At the DD-PBE0 on HSE06 geometries level, Y at the Si position in beta-Si3N4 (charge -2, spin 1/2, about Cs symmetry, nucleus: N with 2 Si at 1.62 to 1.65 Å and 1 Y at 2.11 Å, 2.11 Å from the atom with the most spin, mean of 2 alike) (remark: this charge is never the stable one; the sign means little, as η is near 1) shows a ¹⁴N nuclear quadrupole coupling constant of -1.57 MHz.